| crystal | functional | density of states within about 0.4 eV of the Fermi level [states/eV per atom] |
|---|---|---|
| A15 Ti3Ir | r2SCAN | 1.213 |